{"formula": "Sc4InN5", "sg": "Immm", "xc": "DFT-PBE", "cell length a [angstrom]": 3.222, "lattice constant b [angstrom]": 4.546, "lattice constant c [angstrom]": 16.04, "theoretical density [g/cm3]": 5.154, "⟨dNN⟩ [angstrom]": 2.239, "minimum first-shell coordination distance d_min of Sc [angstrom]": 2.213}
{"formula": "Pd3Ni4", "sg": "R3m", "case": "no spin", "xc": "DFT-PBEsol", "cell length a [angstrom]": 2.623, "lattice constant c [angstrom]": 43.44, "theoretical density [g/cm3]": 10.66, "⟨dNN⟩ [angstrom]": 2.509}